| Crystal | Symmetry | Method | Result |
|---|---|---|---|
| ScCo2RuB | P4/mmm | r²SCAN | ⟨q_Bader⟩(Sc) 1.60 e; ⟨q_Bader⟩(Co) -0.20 e; ⟨q_Bader⟩(Ru) -0.70 e; ⟨q_Bader⟩(B) -0.50 e |
| CsCuC2 | P4_2/mmc | r²SCAN | ⟨q_Bader⟩(Cs) 0.83 e; ⟨q_Bader⟩(Cu) 0.40 e; ⟨q_Bader⟩(C) -0.61 e |
| Cu2SbTe2 | P63/mmc | r²SCAN+rVV10 | ⟨q_Bader⟩(Cu) 0.06 e; ⟨q_Bader⟩(Sb) 0.35 e; ⟨q_Bader⟩(Te) -0.24 e |
| Mg4TaRh5 | P4/mmm | r²SCAN | ⟨q_Bader⟩(Mg) 1.58 e; ⟨q_Bader⟩(Ta) 1.46 e; ⟨q_Bader⟩(Rh) -1.56 e |
| V6IrSi | Pm-3 | r²SCAN | ⟨q_Bader⟩(V) 0.65 e; ⟨q_Bader⟩(Ir) -2.45 e; ⟨q_Bader⟩(Si) -1.45 e |
| Sr2AuGaN | P21/m | r²SCAN | ⟨q_Bader⟩(Sr) 1.42 e; ⟨q_Bader⟩(Au) -1.42 e; ⟨q_Bader⟩(Ga) 0.39 e; ⟨q_Bader⟩(N) -1.80 e |
| LaZrPd2Sb2 | P-3m1 | r²SCAN | ⟨q_Bader⟩(La) 1.50 e; ⟨q_Bader⟩(Zr) 1.53 e; ⟨q_Bader⟩(Pd) -0.82 e; ⟨q_Bader⟩(Sb) -0.70 e |
| RhPtAuIn | Pmmm | r²SCAN | ⟨q_Bader⟩(Rh) -0.16 e; ⟨q_Bader⟩(Pt) -0.52 e; ⟨q_Bader⟩(Au) -0.32 e; ⟨q_Bader⟩(In) 1.00 e |
| La5Zn2Sn5 | C2/m | r²SCAN | ⟨q_Bader⟩(La) 1.38 e; ⟨q_Bader⟩(Zn) -0.41 e; ⟨q_Bader⟩(Sn) -1.22 e |
| Li4PtSiO6 | C2 | r²SCAN | ⟨q_Bader⟩(Li) 0.90 e; ⟨q_Bader⟩(Pt) 1.50 e; ⟨q_Bader⟩(Si) 3.29 e; ⟨q_Bader⟩(O) -1.40 e |
| NiNb3(PO4)6 | P1 | r²SCAN+U | ⟨q_Bader⟩(Ni) 1.67 e; ⟨q_Bader⟩(Nb) 3.03 e; ⟨q_Bader⟩(P) 3.91 e; ⟨q_Bader⟩(O) -1.43 e |
| BaSc4In5 | P4/mmm | r²SCAN | ⟨q_Bader⟩(Ba) 1.01 e; ⟨q_Bader⟩(Sc) 1.34 e; ⟨q_Bader⟩(In) -1.27 e |
| Ag2Cr3TaS8 | P1 | r²SCAN | ⟨q_Bader⟩(Ag) 0.45 e; ⟨q_Bader⟩(Cr) 1.40 e; ⟨q_Bader⟩(Ta) 2.21 e; ⟨q_Bader⟩(S) -0.91 e |
| HfZrB4 | Pmmm | r²SCAN | ⟨q_Bader⟩(Hf) 1.68 e; ⟨q_Bader⟩(Zr) 1.64 e; ⟨q_Bader⟩(B) -0.83 e |
| Au8Ga2Si | C2/m | r²SCAN | ⟨q_Bader⟩(Au) -0.33 e; ⟨q_Bader⟩(Ga) 0.78 e; ⟨q_Bader⟩(Si) 1.10 e |
| Mg2InSi | P2_1/m | r²SCAN | ⟨q_Bader⟩(Mg) 1.53 e; ⟨q_Bader⟩(In) -0.80 e; ⟨q_Bader⟩(Si) -2.25 e |
| Hf3V8Al | R3m | r²SCAN | ⟨q_Bader⟩(Hf) 1.02 e; ⟨q_Bader⟩(V) -0.34 e; ⟨q_Bader⟩(Al) -0.35 e |
| LaAg2Ga2 | I4/mmm | r²SCAN | ⟨q_Bader⟩(La) 1.56 e; ⟨q_Bader⟩(Ag) -0.53 e; ⟨q_Bader⟩(Ga) -0.26 e |
| YRh6P4 | P-6 | r²SCAN | ⟨q_Bader⟩(Y) 1.80 e; ⟨q_Bader⟩(Rh) -0.17 e; ⟨q_Bader⟩(P) -0.20 e |
| Fe2Co3Ga | P-3m1 | r²SCAN | ⟨q_Bader⟩(Fe) 0.31 e; ⟨q_Bader⟩(Co) -0.28 e; ⟨q_Bader⟩(Ga) 0.20 e |
| V12ZnAl3 | Pmmm | r²SCAN | ⟨q_Bader⟩(V) 0.19 e; ⟨q_Bader⟩(Zn) -1.13 e; ⟨q_Bader⟩(Al) -0.40 e |
| Cu2TcCl6 | R-3 | r²SCAN+rVV10 | ⟨q_Bader⟩(Cu) 0.73 e; ⟨q_Bader⟩(Tc) 1.63 e; ⟨q_Bader⟩(Cl) -0.52 e |
| Cu3(P2O7)2 | P2_1/c | r²SCAN | ⟨q_Bader⟩(Cu) 1.44 e; ⟨q_Bader⟩(P) 3.87 e; ⟨q_Bader⟩(O) -1.41 e |
| Mg5PdSn | P4/mmm | r²SCAN | ⟨q_Bader⟩(Mg) 1.42 e; ⟨q_Bader⟩(Pd) -4.07 e; ⟨q_Bader⟩(Sn) -3.03 e |